DFT results

- H/Si(001)-(2×1), reaction H* + H* → H2(g) (recombinative desorption) at the two atoms of one dimer (Si-H and Sn-H), 2.36 nm² slab cell: HSE06-D3(BJ)//r2SCAN+rVV10 (remark: not checked against measurements; the surface rearranged as it relaxed) energy of reaction to the separated products 1.48 eV, energy of reaction to the adsorbed products (desorption not included) 1.38 eV, product desorption energy 0.10 eV